Computed values

| compound | symmetry | system | functional | result |
|---|---|---|---|---|
| cubic MnFePd<sub>6</sub> intermetallic | Fm-3m | - | PBEsol | DOS within ~0.2 eV of E<sub>F</sub> 0.851 states/eV per atom; spin polarization ratio near the Fermi energy -21.53 %; largest atomic spin magnetic moment 3.879 μB |
| monoclinic ordered Nb<sub>0.25</sub>Ta<sub>0.75</sub> | P2/m | - | PBEsol | DOS within ~0.2 eV of E<sub>F</sub> 1.320 states/eV per atom; average band velocity magnitude at E<sub>F</sub> 4.465 10⁵ m/s; Drude ħω_p (rms average over x, y and z) 7.931 eV; product of resistivity and electron mean free path, averaged over directions 4.758 10⁻¹⁶ Ω m² |
| orthorhombic PdAuSn<sub>8</sub> intermetallic | C222 | +1.5% [010] uniaxial strain | revPBE | DOS within ~0.2 eV of E<sub>F</sub> 0.442 states/eV per atom |
| Pd<sub>5</sub>AlI<sub>2</sub> (palladium aluminum iodide) | - | isolated sheet, uniaxial strain ε<sub>yy</sub> = +0.75%, y in-plane and ⊥ shortest lattice vector | PBEsol | DOS within ~0.2 eV of E<sub>F</sub> 0.351 states/eV per atom; strain energy 0.259 meV per atom; 2D uniaxial stress σ (positive in tension) 0.579 N/m |
| HfSi3C2Ge2 | P3m1 | - | rev-vdW-DF2 | DOS within ~0.2 eV of E<sub>F</sub> 0.346 states/eV per atom |
| hexagonal Nb<sub>3</sub>C<sub>2</sub> (niobium carbide) | P6<sub>3</sub>/mmc | in the Zr<sub>3</sub>C<sub>2</sub> lattice | r2SCAN | DOS within ~0.2 eV of E<sub>F</sub> 0.862 states/eV per atom |
| rhombohedral ordered Zr<sub>1.5</sub>Ti<sub>1.5</sub>Hg | R32 | (10-10) in-plane biaxial strain of -1% | LDA | DOS within ~0.2 eV of E<sub>F</sub> 0.707 states/eV per atom; strain energy 2.779 meV per atom; half-trace of the in-plane stress tensor (compression negative) -2.335 GPa |
| tetragonal MoTiN<sub>2</sub> (molybdenum titanium nitride) | P4/mmm | - | r2SCAN | DOS within ~0.2 eV of E<sub>F</sub> 0.582 states/eV per atom; average band velocity magnitude at E<sub>F</sub> 5.493 10⁵ m/s; isotropic shear modulus μ (Hill approximation) 125.0 GPa; E<sub>VRH</sub> 332.2 GPa; elastic constant C<sub>11</sub> 469.4 GPa; elastic constant C<sub>12</sub> 354.8 GPa |